First-principles data

When a (11-20)-oriented surface of rhombohedral Hf6NO (No. 148) (11.0 Å thin film) is calculated with HSE06 (remark: doubtful: it includes the strain energy of another functional's geometry), the surface energy γ is 2.7 J m⁻².

We ran PBEsol on a film, in (11-20) orientation, of BaPdP (with a thickness of about 8 Å, orientation given in the ordered crystal's own axes) and found that its electronic density of states near the Fermi level (within about 0.2 eV) is 0.782 states/eV per atom.